{"compound": "organosilicate glass (SiCOH) with CH3/Si = 2/3 (Si27C18O45H54 model)", "system": "one H2 molecule, most stable site in a single supercell, center 2.83 Å from the nearest unperturbed host atom, shortest guest–host distance d(H–H) = 2.81 Å, static", "method": "r2SCAN+rVV10", "remark": "the glass is a bond-switching model", "q_Bader(molecule) [e]": 0.00, "separation of the bonded atoms in the molecule [Å]": 0.747, "maximum displacement d_max of any glass atom [Å]": 0.14, "glass strain energy [eV]": 0.00}
{"compound": "β-Si3N4(0001) with 6.0 NH2 and 6.0 NH per nm²", "system": "N atom (in NH; bonded to H, and to N and Si of the surface) of reacted NH (turned into H3N2 (with NH2 from the slab, on Si)), coverage 0.67 per nm²", "method": "r2SCAN on r2SCAN+rVV10 geometries", "remark": "other products may be lower", "ground-state q_Bader(N) [e]": -1.18, "N Bader charge (core-hole state, incl. hole charge) [e]": -1.06, "number of electrons gained by the adsorbate on core-hole formation from Bader analysis, which overestimates the charge transfer": 0.61}
{"compound": "interstitial O in amorphous In2O3", "method": "HSE06", "remark": "a learned potential made the glass; not checked against measurements, and a related check on crystals missed", "site-to-site standard deviation of the 0/-2 thermodynamic transition level [eV]": 0.29, "standard deviation σ of the site-resolved (0/-2) charge-state transition levels referenced to the valence-band maximum [eV]": 0.33}
{"compound": "Mn_2 on clean Ge(100)-p(2×2) with buckled dimers", "system": "lowest-energy configuration found, surface reaction allowed", "method": "rev-vdW-DF2", "remark": "the same calculation in r2SCAN+rVV10 missed its lab check; it reacts with the surface, and a lower structure may well be missing; its magnetic state differs between methods", "E_b/n relative to isolated gas-phase atoms (positive = bound) [eV]": 2.82}
{"compound": "subsurface O migration toward the (100) surface of Cu", "system": "1.7 O atoms/nm², from the most stable subsurface site within 2.15 Å of the surface to the most stable surface site", "method": "rev-vdW-DF2 + harmonic transition-state theory", "log₁₀ k (T = 200 °C, k in s⁻¹)": 12.7, "log₁₀ k (T = 300 °C, k in s⁻¹)": 12.8, "log₁₀ k (T = 400 °C, k in s⁻¹)": 12.8}
{"compound": "the gas-phase silylation SiH2Cl2 + SiH4 → SiH3SiHCl2 + H2", "method": "r2SCAN-D4//ωB97X-D3(BJ)", "remark": "not checked against measurements", "enthalpy of activation at 298 K (singlet pathway, from separated reactants) [kJ mol⁻¹]": 248.1}
{"compound": "wurtzite GaN", "system": "Cl_{N}, charge +2, C3v symmetry, atom: the defect's Cl, with 4 Ga as neighbours", "method": "PBEsol at r2SCAN's lattice", "Einstein frequency along the stiffest axis (all other atoms fixed, 72-site supercell, single k-point) [1/cm]": 270}
{"compound": "gaseous hexafluoroacetylacetone (enol) (Hhfac)", "system": "C atom (bonded to H and 2 C), free gas-phase molecule", "method": "RPBE ΔSCF on r2SCAN+rVV10 geometries", "C 1s photoelectron peak position on a vacuum-referenced binding-energy scale calibrated with one experimental line [eV]": 291.58, "XPS chemical shift of C 1s vs. C bonded to 4 H in CH4(g) [eV]": 0.74}
{"compound": "Σ3 (111) symmetric tilt grain boundary about the [1-10] axis in CsCl-type RuAl, with Ni substituting for Ru", "system": "solute coverage of 1.62 nm⁻²", "method": "r²SCAN", "remark": "the solute's site lies off the boundary plane", "minimum Ni-Ru distance [Å]": 2.36, "minimum Ni-Al distance [Å]": 2.48, "net atomic charge of the Ni solute from Bader analysis [e]": -1.30, "additional expansion perpendicular to the boundary plane vs. the clean boundary [Å]": -0.04}
{"compound": "reaction GeH4(g) + Si2H6(g) → GeH3SiH3(g) + SiH4(g)", "method": "transition-state theory with Eckart tunneling on ωB97M-V//ωB97X-D3(BJ)", "remark": "not checked against measurements", "log10 P_rxn (per collision, T = 100 °C, high-pressure limit)": -44.6, "log10 P_rxn (per collision, T = 200 °C, high-pressure limit)": -35.8, "log10 P_rxn (per collision, T = 300 °C, high-pressure limit)": -30.0, "log10 P_rxn (per collision, T = 400 °C, high-pressure limit)": -25.9}
{"compound": "an isolated pair of neutral Ge and Sb atoms", "system": "lowest electronic state found, spin-unrestricted", "method": "scalar-relativistic r2SCAN", "net number of unpaired electrons at 1.4 Å": 1, "net number of unpaired electrons at 1.5 Å": 1, "net number of unpaired electrons at 1.6 Å": 1, "net number of unpaired electrons at 1.8 Å": 1, "net number of unpaired electrons at 2 Å": 1, "net number of unpaired electrons at 2.2 Å": 1}
{"compound": "AsH3/m-ZrO2(-111) (clean surface)", "system": "0.75 intact molecules per nm²", "method": "r2SCAN+rVV10", "adsorbate charge state from Bader charge analysis (net charge, electron gain negative) [e]": 0.07, "VL shift upon adsorption [eV]": -0.36}
{"compound": "gas-phase reaction PMe2(OMe) → PMe2 + OMe", "method": "ωB97M-V//PBE0-D3(BJ)", "remark": "not checked against measurements", "BDE_298 [kJ mol⁻¹]": 352.3, "reaction Gibbs free energy at 298 K and 1 bar [kJ mol⁻¹]": 303, "reaction Gibbs free energy at 500 K and 1 bar [kJ mol⁻¹]": 269, "reaction Gibbs free energy at 700 K and 1 bar [kJ mol⁻¹]": 234}
{"compound": "molybdenite (MoS2)", "space_group": "P6_3/mmc, no. 194", "system": "(O_{S}–F_{S}) defect complex, 2H polytype, at the measured lattice, charge +1, atom: Mo with 1 O at 2.04 Å, 1 F at 2.22 Å and 4 S at 2.38 Å, 2.0 Å from the defect", "method": "PBEsol ΔSCF on r2SCAN geometries", "remark": "such values missed their lab check, which had only other elements", "Mo 3d core-level binding energy shift from the defect-free crystal [eV]": 0.89}
{"compound": "hydrogen-covered Si(001) with a (2×1) reconstruction", "system": "reaction SnCl2(g) + H* → SnHCl2* (insertion in a surface bond) at a surface Ge atom next to Ge, calculated in a cell of 2.36 square nanometers", "method": "r2SCAN+rVV10", "remark": "its k-points omit Γ, so the gap may be too wide", "highest occupied level of the slab relative to the vacuum level before the reaction [eV]": -5.38, "vacuum-referenced LUMO level of the slab prior to the reaction [eV]": -3.39}
{"compound": "amorphous oxide with a metal composition of In:Ga:Zn = 5:1:6", "system": "O atom (bonded to 3 In and 1 Zn; 3.89 Å from the defect) at an O vacancy holding one H (charge -1; as H on metal; the missing O was bonded to 1 In and 3 Zn; nearest metals Zn at 1.6 Å, Zn at 1.8 Å, In at 2.0 Å, Zn at 2.2 Å and Zn at 3.1 Å)", "method": "r²SCAN", "remark": "not checked against measurements; a learned potential made the glass; it may ionize in a larger cell; metals trap two of the electrons, and in HSE06 such forms are almost never as stable as charge +1; without the cell's charged background, about 0.2 eV higher per unit of positive charge; with the core hole its sign may differ", "initial-state chemical shift of the O 1s binding energy from its mean in the defect-free film [eV]": -0.26, "initial-state oxygen 1s core-electron binding energy minus that of the same atom without the defect [eV]": -0.07}
{"compound": "gas-phase dissociation HfEt(NMe2)3⁺ (rearranged) → Hf(NMe2)3 + C2H5⁺", "method": "ωB97M-V//ωB97X-D3(BJ)", "remark": "not checked against measurements", "0 K dissociation energy [eV]": 4.13}
{"compound": "RuH2 + F channel of gas-phase RuH2F dissociation", "method": "PBE0-D3(BJ)//ωB97X-D3(BJ)", "remark": "not checked against measurements; a species has a lower, rearranged form", "bond dissociation energy at 0 K [eV]": 4.06}
{"compound": "the gas-phase dissociation ZnEtCl⁺ → ZnEt + Cl⁺", "method": "ωB97M-V//ωB97X-D3(BJ)", "remark": "not checked against measurements", "0 K dissociation energy [eV]": 8.12}
{"compound": "F on the O site of o-Hf0.5Zr0.5O2 sandwiched between TiN(111) electrodes having 5.6 more O per nm²", "system": "interface 1, 2.0 Å from the electrode's outermost plane, site bonded to 2 Hf and 3 Ti, 6.3×10¹³ /cm²", "method": "HSE06", "remark": "one site in one model; the defect moves or rebonds away from this site; run without spin", "ΔN_Bader of the electrode due to the defect (positive for electrons gained)": 0.35, "net Bader charge of the F atom [e]": -0.87}
{"compound": "amorphous Ga-Zn mixed oxide with a molar Ga-to-Zn ratio of 2:1", "system": "O atom (bonded to 2 Ga and 1 Zn; 3.10 Å from the defect) at an O vacancy holding two H (charge +2; as one H on metal and a hydroxyl; the missing O was bonded to 3 Ga; nearest metals Ga at 1.6 Å, Ga at 2.0 Å, Ga at 2.7 Å, Ga at 3.4 Å and Ga at 3.4 Å)", "method": "LAK on r2SCAN geometries", "remark": "such values missed their lab check; a learned potential made the glass; includes a lasting rearrangement of the glass", "C_Q(¹⁷O) [MHz]": 5.25}
{"compound": "a-InGaZnO4 model prepared by cooling at 3 K/ps", "system": "O atom (bonded to 2 Ga; to 2 Ga and 1 Zn without the defect; 1.49 Å from the defect) at interstitial H (charge +1; as a hydroxyl; nearest metals Ga at 2.5 Å, Ga at 2.6 Å, In at 2.6 Å, In at 2.7 Å and In at 2.7 Å)", "method": "LAK on r2SCAN geometries", "remark": "such values missed their lab check; a learned potential made the glass; the sign means little, as η is near 1", "C_Q(¹⁷O) [MHz]": 3.26}
{"compound": "gas-phase reaction ZnHBr → ZnH + Br", "method": "ωB97M-V//PBE0-D3(BJ)", "BDE_298 [kJ mol⁻¹]": 391.9, "reaction Gibbs free energy at 298 K and 1 bar [kJ mol⁻¹]": 355, "reaction Gibbs free energy at 500 K and 1 bar [kJ mol⁻¹]": 330, "reaction Gibbs free energy at 700 K and 1 bar [kJ mol⁻¹]": 306}
{"compound": "Al2O3 on Si(001) with an interfacial SiO2 layer", "system": "Si atom (bonded to 3 Si at 2.37 to 2.38 Å; 0.0 Å from the defect's centre; 0.3 Å into the Si from the Si/SiO2 interface at the channel's lower face) at a Si dangling bond (backed by three Si) (charge -1; 0.3 Å into the Si from the Si/SiO2 interface at the channel's lower face) in a stack", "method": "r2SCAN ΔSCF on HSE06 geometries", "remark": "atoms' shifts narrowly missed their lab check; one small model of the interface; the frozen core made Si's shifts 12% too large in test molecules", "Si 2p chemical shift relative to the same atom in the absence of the defect [eV]": -1.45}
{"compound": "N on O's site in amorphous In-Zn oxide (In:Zn = 2:1)", "system": "at an O site originally bonded to In at 2.07 Å, In at 2.15 Å, In at 2.23 Å, In at 2.52 Å, Fermi level at the conduction band minimum, against ½N2 and ½O2", "method": "r²SCAN", "remark": "a learned potential made the glass; not checked against measurements, and a related check on crystals missed; one site in one model", "energy required to form the defect in charge state +1 [eV]": 4.46, "energy required to form the defect in charge state -1 [eV]": 4.43}
{"compound": "SiH2F2* on Si-terminated t-WSi2(112)", "method": "detailed balance with unit sticking on r2SCAN+rVV10//rev-vdW-DF2", "remark": "the same calculation in rev-vdW-DF2 missed its lab check on binding energies", "log10 of the desorption rate constant in s⁻¹ at 200 °C": 12.7, "log10 of the desorption rate constant in s⁻¹ at 300 °C": 13.0, "log10 of the desorption rate constant in s⁻¹ at 400 °C": 13.2}
{"compound": "Cu(111) (bare) vs. AlN(0001) (top Al atoms: 75% NH2, 25% NH3)", "system": "initial uptake of tetraisopropoxohafnium with no inhibitor, at 10 Pa precursor", "method": "transition-state theory on rev-vdW-DF2//r2SCAN+rVV10 (no better than guessing on published processes)", "remark": "this method missed its lab check on sticking probabilities; first steps on ideal surfaces, not a film's selectivity; the limits are for a further step that takes 1 s or no time; this approach missed its lab check on selectivity; uptake on AlN may be too low; uptake on Cu(111) may be too high", "lower bound on log10(r_uptake on Cu(111) / r_uptake on AlN) at 150 °C": 5.8, "lower bound on log10(r_uptake on Cu(111) / r_uptake on AlN) at 250 °C": 5.0, "lower bound on log10(r_uptake on Cu(111) / r_uptake on AlN) at 350 °C": 4.5, "upper estimate of log10 of the uptake rate on Cu(111) relative to AlN at 150 °C": 8.6, "upper estimate of log10 of the uptake rate on Cu(111) relative to AlN at 250 °C": 8.2, "upper estimate of log10 of the uptake rate on Cu(111) relative to AlN at 350 °C": 7.2}
{"compound": "gas-phase dissociative electron attachment e⁻ + BH2(vinyl) → BH(vinyl)⁻ (rearranged) + H", "method": "ωB97M-V//ωB97X-D3(BJ)", "remark": "not checked against measurements", "thermochemical onset at 0 K [eV]": 2.11}
{"compound": "gaseous Si(OH)(OEt)3⁺", "system": "doublet, cation of: triethoxy(hydroxy)silane", "method": "ωB97X-D3(BJ)", "lowest Hirshfeld spin population on one ethoxo ligand": 0.00, "highest Hirshfeld spin population on one ethoxo ligand": 0.91}
{"compound": "gas-phase reaction Ti(N(CH3)2)4 + C6H5OH → Ti(OC6H5)(N(CH3)2)3 + HN(CH3)2", "system": "second reactant: a molecular model of a phenolic hydroxyl; surface modeled: an oxidised carbon mask, or a resist", "method": "ωB97M-V//ωB97X-D3(BJ)", "remark": "not checked against measurements", "ΔH_rxn at 298 K [kJ mol⁻¹]": -74.6, "free enthalpy of reaction Δ_rG at 100 °C and 1 bar [kJ mol⁻¹]": -73.6, "free enthalpy of reaction Δ_rG at 200 °C and 1 bar [kJ mol⁻¹]": -72.9, "free enthalpy of reaction Δ_rG at 300 °C and 1 bar [kJ mol⁻¹]": -71.9, "free enthalpy of reaction Δ_rG at 400 °C and 1 bar [kJ mol⁻¹]": -70.9}
{"compound": "Al substituting for Hf at the 180° domain wall on (010) in ferroelectric orthorhombic (Pca2_1) HfO2", "system": "defect of charge -1 at (0, 0, 0) in paraelectric parent coordinates, one per 53 Å² of wall, tetragonal pattern unreversed, polar layers unshifted", "method": "r2SCAN on r2SCAN+rVV10 geometries", "remark": "not checked against measurements; the wall slides freely from some places; uncorrected for its images' field, which can attract the wall", "defect binding energy at the domain wall, where positive values favor binding [eV]": 0.325}
{"compound": "the gas-phase dissociative ionization e⁻ + Si(NEt2)(OMe)3 → Si(OMe)3⁺ + NEt2 + 2 e⁻", "method": "ωB97M-V//ωB97X-D3(BJ)", "remark": "not checked against measurements", "thermochemical onset at 0 K [eV]": 10.38}